{"compound": "LiMgF3", "space_group": "R3c", "method": "DFT-r2SCAN", "average Bader volume per Li atom [Å³]": 2.9, "average Bader volume per Mg atom [Å³]": 4.4, "average Bader volume per F atom [Å³]": 14.0}
{"compound": "Pt5TlP", "space_group": "P4/mmm", "method": "DFT-r2SCAN", "average Bader volume per Pt atom [Å³]": 17.3, "average Bader volume per Tl atom [Å³]": 15.7, "average Bader volume per P atom [Å³]": 10.7}
{"compound": "Rh3GaAl2", "space_group": "P4/mmm", "method": "DFT-r2SCAN", "average Bader volume per Rh atom [Å³]": 19.7, "average Bader volume per Ga atom [Å³]": 10.8, "average Bader volume per Al atom [Å³]": 5.0}
{"compound": "ScVMn4", "space_group": "R3m", "method": "DFT-r2SCAN", "average Bader volume per Sc atom [Å³]": 11.3, "average Bader volume per V atom [Å³]": 15.4, "average Bader volume per Mn atom [Å³]": 16.5}
{"compound": "NaAgMgF4", "space_group": "Imma", "method": "DFT-r2SCAN", "average Bader volume per Na atom [Å³]": 8.0, "average Bader volume per Ag atom [Å³]": 23.4, "average Bader volume per Mg atom [Å³]": 4.5, "average Bader volume per F atom [Å³]": 15.1}
{"compound": "KNa3Ag2As2", "space_group": "Pm", "method": "DFT-r2SCAN", "average Bader volume per K atom [Å³]": 20.7, "average Bader volume per Na atom [Å³]": 11.1, "average Bader volume per Ag atom [Å³]": 29.4, "average Bader volume per As atom [Å³]": 42.3}
{"compound": "SrMgGaGe2", "space_group": "I-4m2", "method": "DFT-r2SCAN", "average Bader volume per Sr atom [Å³]": 19.9, "average Bader volume per Mg atom [Å³]": 6.6, "average Bader volume per Ga atom [Å³]": 23.1, "average Bader volume per Ge atom [Å³]": 31.1}
{"compound": "Sc5Cl8", "space_group": "C2/m", "method": "r2SCAN+rVV10", "average Bader volume per Sc atom [Å³]": 13.3, "average Bader volume per Cl atom [Å³]": 28.9}
{"compound": "Y4ScCu5", "space_group": "P4/mmm", "method": "DFT-r2SCAN", "average Bader volume per Y atom [Å³]": 16.7, "average Bader volume per Sc atom [Å³]": 12.0, "average Bader volume per Cu atom [Å³]": 24.2}
{"compound": "Co3B7O13I", "space_group": "R3c", "method": "r2SCAN+U", "average Bader volume per Co atom [Å³]": 10.6, "average Bader volume per B atom [Å³]": 1.2, "average Bader volume per O atom [Å³]": 11.6, "average Bader volume per I atom [Å³]": 34.6}
{"compound": "In2NpCl6", "space_group": "P42/mnm", "method": "r2SCAN+U", "average Bader volume per In atom [Å³]": 32.1, "average Bader volume per Np atom [Å³]": 18.6, "average Bader volume per Cl atom [Å³]": 35.5}
{"compound": "In9SnTe6", "space_group": "I4/m", "method": "r2SCAN+rVV10", "average Bader volume per In atom [Å³]": 26.1, "average Bader volume per Sn atom [Å³]": 23.5, "average Bader volume per Te atom [Å³]": 36.9}
{"compound": "YCo2Al9", "space_group": "P6/mmm", "method": "DFT-r2SCAN", "average Bader volume per Y atom [Å³]": 19.5, "average Bader volume per Co atom [Å³]": 33.9, "average Bader volume per Al atom [Å³]": 12.6}
{"compound": "La8MgAl7O24", "space_group": "Pm-3m", "method": "DFT-r2SCAN", "average Bader volume per La atom [Å³]": 16.8, "average Bader volume per Mg atom [Å³]": 4.0, "average Bader volume per Al atom [Å³]": 3.0, "average Bader volume per O atom [Å³]": 11.7}
{"compound": "RhPd3", "space_group": "I4/mmm", "method": "DFT-r2SCAN", "average Bader volume per Rh atom [Å³]": 14.8, "average Bader volume per Pd atom [Å³]": 14.7}
{"compound": "Ag4AuO4", "space_group": "I4/m", "method": "DFT-r2SCAN", "average Bader volume per Ag atom [Å³]": 16.2, "average Bader volume per Au atom [Å³]": 15.4, "average Bader volume per O atom [Å³]": 10.7}